Calculated properties

With HSE06 (partly with r²SCAN force constants) + T-matrix and Boltzmann transport, we obtain for Li_Si in 4H-SiC (P6_3mc) (4H structure, k site of the Si sublattice, defect charge -3, 1e20 defects per cm³, phonon-carrier scattering excluded, isotropic average) (remark: the same calculation in r2SCAN missed its lab check on dopants that give free carriers; the defect's scattering is probably a little low) a reduction of the lattice thermal conductivity at 300 K of 37 % and an added thermal resistivity at 300 K of 1.3 m K/kW. With DFT-r2SCAN, we obtain for Ni_Ru in ruthenium silicide (RuSi) (Pm-3m) a relaxation volume (216-site supercell) of -1.9 Å³, a distance from the defect atom to the nearest Si atom of 2.48 Å and a Bader charge of the Ni defect atom of -0.23 e. With r²SCAN-D4//ωB97X-D3(BJ), we obtain for the gas-phase dissociative electron attachment e⁻ + ZrH(NHMe)3 → ZrH(NHMe)2⁻ + NHMe (remark: not checked against measurements) a thermochemical threshold energy at 0 K of 3.75 eV. With DFT-r2SCAN, we obtain for Cu_Zn in zinc-blende ZnSe a unpaired electrons (charge 0) of 1 and a unpaired electrons (charge -1) of 0.0. With PBEsol on r²SCAN geometries, we obtain for Ni migration by the vacancy mechanism in TiSi2 (Fddd) (on Si's site, paired with a vacancy of Si, axes a < b < c) (remark: not checked against measurements; activation energies built on it missed their lab check) a migration barrier (along [1-10]) of 0.81 eV, a upper bound on the migration barrier (in all three dimensions) of 0.89 eV and a top of the highest hop in which the guest moves (above the lowest guest-vacancy pair) of 0.63 eV. With DFT-r2SCAN, we obtain for aluminum oxide (Al2O3) (R-3c) (corundum-type, [10-1-1] tensile loading, remaining stresses kept at zero) a volume change (at 11.2% tensile strain) of 5.7 % and a volume change (at 12.5% tensile strain) of 6.4 %. Calculations on the reaction AsH3 → AsH2* + H* (opening one of the surface's Si-Ge bonds) on hydrogen-passivated Si0.5Ge0.5(100)-(2×1) surface with a single H on every dimer atom (surface cell area 1.22 nm²) with HSE06-D3(BJ)//r²SCAN+rVV10 (remark: not checked against measurements; one random arrangement of the alloy) yield a reaction energy (from the separated reactants to the adsorbed products) of -0.56 eV. Calculations on the iron–germanium neutral-atom pair in isolation (lowest state found, E(AB) − E(A) − E(B)) with scalar-relativistic LDA (remark: not checked against measurements) yield an interaction energy (1.2 Å apart) of 33.34 eV, an interaction energy (1.3 Å apart) of 19.48 eV, an interaction energy (1.4 Å apart) of 10.54 eV, an interaction energy (1.5 Å apart) of 4.883 eV, an interaction energy (1.6 Å apart) of 1.307 eV and an interaction energy (1.8 Å apart) of -2.408 eV. With transition-state theory on r²SCAN+rVV10, we obtain for the ligand transfer F* + AlCl(CH3)2 → CH3* + AlFCl(CH3), which hands CH3 to a top Al atom (originally bonded to 4 F and 2 O) on amorphous-phase AlOF (1.39 nm² supercell) (remark: this method missed its lab check on barriers; a higher saddle may lie on the way; a lower path may exist; one site of one small amorphous model; other bonds change too; the barrier may be largely the molecule's release from another site; the products lie above the transition state; the starting site has a lower form) a log10 of the rate constant of crossing the barrier in s⁻¹ (from the adsorbed state, 150 °C) of -11.8, a log10 of the rate constant of crossing the barrier in s⁻¹ (from the adsorbed state, 250 °C) of -7.3 and a log10 of the rate constant of crossing the barrier in s⁻¹ (from the adsorbed state, 350 °C) of -4.3. With PBEsol + Landauer transport, we obtain for interstitial H at the Σ3 (112)[1-10] symmetric tilt grain boundary in CsCl-type RuAl (boundary loaded with 1.15 solute atoms per nm²) (remark: the same calculation in r2SCAN missed its lab check on pure metals' clean boundaries) a specific resistance added to the clean boundary's of -0.017 fΩ m², a specific resistance of 0.604 fΩ m², a mean electron reflection probability of 45.2 % and a Landauer conductance per area of 0.7479 ×10¹⁵ S/m². With DFT-PBEsol, we obtain for P solute substituting for Mo at the edge dislocation with Burgers vector 1/2⟨111⟩ in Mo (Im-3m) (b = 1/2⟨111⟩, line direction ⟨112⟩, slip plane (110), defect spacing of 7.7 Å along the line) a distance from P to its nearest atom (in the bulk) of 2.69 Å and a Löwdin charge of P (in the bulk) of -0.17 e. Calculations on the dissociation of adsorbed Co(CO)3(NO) into adsorbed Co(CO)2(NO) and CO on the Si-terminated CoSi2(111) surface with RPBE//rev-vdW-DF2 (remark: the saddle is mainly another motion than the bond's breaking; a reactant or product has no intact minimum) yield an energy of the transition state relative to the gas-phase reactant of 1.13 eV.